Computed values

Crystal & Symmetry & Theory & Result \\
\hline
V7Ru8Ga7 & Cmmm & DFT-LDA & crystal density 9.51 g/cc; decomposition energy ΔEd (compound minus competing phases) 90 meV per atom; DOS(EF) 0.49 per eV per atom \\
alpha-Ti3SiC2 & - & r2SCAN meta-GGA & ΔEf -0.93 eV/atom \\